Calculated properties

An In atom (bonded to 5 O at 2.06 to 2.21 Å) (the higher in coupling of 2 such) in amorphous In-Zn oxide (In:Zn = 1:1) (defect-free, quenched sample 2) was studied in LAK on r2SCAN geometries (remark: such values missed their lab check, which had only other elements; a learned potential made the glass), where its ¹¹⁵In nuclear quadrupole coupling constant (C_Q) equals 254 MHz.